Computed values

crystal & symmetry & method & formation energy per atom [eV/atom] & expt. \\
\hline
O$_{4}$TaTi & I4$_{1}$md & r2SCAN+U & -3.24 & - \\
AsGaInP & R3m & r²SCAN & -0.37 & - \\
GeScSe$_{3}$ & Cmc2$_{1}$ & HSE06+D3 & -1.04 & - \\
MoO$_{5}$Sr$_{2}$ & P1 & HSE & -2.58 & - \\
CuMn$_{2}$O$_{24}$P$_{6}$V$_{3}$ & P1 & HSE & -2.29 & - \\
Ca$_{3}$Ge$_{4}$Pt$_{4}$ & Immm & r²SCAN & -0.90 & - \\
Sc5ZrCu4 & P4/mmm & r²SCAN & -0.20 & - \\
HfO$_{4}$W & P2/c & r²SCAN & -2.74 & - \\
GaRhY & Pnma & r²SCAN & -0.94 & - \\
CdIr$_{2}$La$_{2}$ & C2/c & r²SCAN & -0.69 & - \\
SrAl2As2O7 & R32 & r²SCAN & -2.53 & - \\
AlBa$_{4}$O$_{8}$Sb & Cmmm & r²SCAN & -2.78 & - \\
CoGaTb & Pnma & r²SCAN & -0.40 & - \\
olivine-type Mn2SiS4 & Pnma & r²SCAN & -0.97 & - \\
LiBC$_{4}$N$_{4}$ (lithium tetracyanoborate) & P-43m & HSE & 0.01 & - \\
orthorhombic barium bromide & - & r2SCAN+rVV10 & -2.56 & formation enthalpy -2.62 eV/atom (298 K) \\